Computed values

*SiBrCl → *SiCl + *Br on t-MoSi2(112) (tetragonal phase, Si-terminated) was studied in harmonic transition-state theory on optB88-vdW//rev-vdW-DF2 (remark: the same calculation in rev-vdW-DF2 missed its lab check on barriers), where its log10 k_fwd (s⁻¹) at 200 °C equals 10.4, its log10 k_fwd (s⁻¹) at 300 °C equals 10.8 and its log10 k_fwd (s⁻¹) at 400 °C equals 11.0.
A substitutional boron atom paired with a monovacancy in diamond-cubic germanium (at the measured lattice, charge 0, spin 1/2, about Cs symmetry, nucleus: Ge with 3 Ge at 2.45 to 2.47 Å, with the most spin) was studied in HSE06 (remark: sensitive to the k-mesh; rough, as it's sensitive to the k-mesh; the isotropic part lacks core polarization), where its isotropic ⁷³Ge hyperfine constant equals -179 MHz and its anisotropic ⁷³Ge hyperfine coupling constant b (A∥ = a + 2b) equals -19.7 MHz.
The reaction SiH2Cl2(g) → SiHCl2* + H* (dissociative adsorption) at the two atoms of one dimer (bare Si and bare Si) on Si(001)-(2×1):Br surface, apart from the reacting sites (2.36 nm² cell) was studied in transition-state theory on HSE06-D3(BJ)//r²SCAN+rVV10 (remark: r2SCAN+rVV10 missed its lab check on barriers), where its log10 of the reaction rate per free site in s⁻¹ from the gas at 1 Torr and 400 °C equals 3.8, its log10 of the reaction rate per free site in s⁻¹ from the gas at 1 Torr and 600 °C equals 3.2, its log10 of the reaction rate per free site in s⁻¹ from the gas at 1 Torr and 800 °C equals 2.9, its log10 of the reaction rate per free site in s⁻¹ from the gas at 1 Torr and 1000 °C equals 2.7, its log10 k (s⁻¹) for barrier crossing from the adsorbed state, 400 °C equals 9.4 and its log10 k (s⁻¹) for barrier crossing from the adsorbed state, 600 °C equals 10.0.
Within harmonic transition-state theory on RPBE//rev-vdW-DF2, the elementary step SiF2CH3* + * → CH3* + SiF2* on Si-terminated NbSi2(10-12) is found to have a log10 k_fwd (s⁻¹) at 200 °C of 1.3, a log10 k_fwd (s⁻¹) at 300 °C of 3.2, a log10 k_fwd (s⁻¹) at 400 °C of 4.5 and a log10 of the reverse rate constant in s⁻¹ at 300 °C, per site at unit coverages of 4.6.
Within ωB97M-V/SMD//B3LYP-D4, the aqueous cleavage of the Ge-H bond of GeH(GeH3)2-H (a cluster model of germanium) by water (helped by F⁻) (3 further explicit waters, etchant at 1 mol/L, direct path with no adduct) (remark: this method missed its lab check; ωB97M-V's barriers for Ge and SiGe are far above those from measured etch rates) is found to have a gas-phase electronic component of the free-energy barrier at 25 °C of 81.6 kJ/mol, a contribution of implicit solvation to the free energy of activation at 25 °C of 36.4 kJ/mol, a ΔZPE‡ at 25 °C of -9.7 kJ/mol, a ΔH‡_thermal (25 °C, excl. ZPE) of 0.9 kJ/mol and an entropy correction (-TΔS) to the Gibbs activation energy at 25 °C of 51.5 kJ/mol.
an unsupported (110) nanosheet comprising 6 cationic layers of t-Hf0.5Zr0.5O2 (P42/nmc) (indexed on a 3.6 × 3.6 × 5.2 Å cell, Hf and Zr in alternate planes, 2×1 cell, bare, held to its symmetry) was studied in r²SCAN+rVV10 (remark: not checked against measurements; keeps its phase only while its symmetry is held), where its E_surf (mean of both faces) equals 2.19 J/m², its energy with respect to the bulk monoclinic (P21/c) phase equals 693.0 meV per cation, its excess energy over the most stable geometry identified for the same slab equals 176 meV per cation and its unsigned vacuum potential jump ΔV_vac between opposite faces equals 0.00 eV.
Within r²SCAN with semicore states, a Ga atom (bonded to 4 O at 1.84 to 1.88 Å) in amorphous multicomponent oxide with In, Ga and Zn cations in a mole ratio of 3:1:2 (defect-free, quenched sample 6) (remark: such values missed their lab check; a learned potential made the glass) is found to have a gallium-71 quadrupolar coupling C_Q of 22.3 MHz.
the dissociative attachment process e + GeOF2 → F + GeOF⁻ in the gas phase was studied in ωB97M-V//ωB97X-D3(BJ) (remark: not checked against measurements), where its thermochemical reaction threshold ΔE(0 K) equals 1.10 eV.